Task: estimate the r²SCAN result for tetragonal MnCoGa [#107].
Answer: spectral width of the hyperbolic region 0.00 eV, C* 5, color coordinate L* 73, a* (CIE 1976 L*a*b*) -3, b* color value (+ yellow, − blue) -4 and minimum plasma energy over polarizations 5.74 eV

Task: estimate the r²SCAN result for rhombohedral Cu2Cr3TiSe8 [#166].
Answer: spectral width of the hyperbolic region 0.00 eV, C* 3, color coordinate L* 68, a* (CIE 1976 L*a*b*) -1, b* color value (+ yellow, − blue) 3 and minimum plasma energy over polarizations 1.99 eV

Q: What does r2SCAN+rVV10 give for Nb6Mo3Ru [P21/m]?
A: The spectral width of the hyperbolic region is 0.00 eV, the C* is 2, the color coordinate L* is 81.6, the a* (CIE 1976 L*a*b*) is 1, the b* color value (+ yellow, − blue) is 2 and the minimum plasma energy over polarizations is 5.28 eV.

Task: estimate the r²SCAN result for orthorhombic NbMoB [#63].
Answer: spectral width of the hyperbolic region 0.00 eV, C* 3, color coordinate L* 78.6, a* (CIE 1976 L*a*b*) 0.00, b* color value (+ yellow, − blue) 3 and minimum plasma energy over polarizations 4.37 eV